In5N4P [R3m] by DFT (r2SCAN) -> density of states within about 0.2 eV of the Fermi level 0.060 states/eV per atom